DFT results

With GGA-PBEsol, we obtain for a Sb₄Se₃Te₃(010) slab (C2/m) (8.3 Å film) a ⟨d_NN⟩ of 2.678 Å, a slab thickness d between the centres of the outermost atoms of 8.232 Å and a shortest nearest-neighbor distance of 2.562 Å. Calculations on tetragonal zirconium oxysulfide (P4/nmm) with GGA-PBE yield a formation energy per atom of -2.49 eV atom⁻¹.